Crystal & Symmetry & System & Theory & Result \\
\hline
RbSnInCl6 & P312 & (11-20) surface, 10.6 Å film & MS1 & electron affinity 3.35 eV \\
Ga$_{2}$Mn$_{2}$Si & P$\bar{3}$m1, No. 164 & - & r2SCAN meta-GGA & net magnetization 0.97 Bohr magnetons per atom \\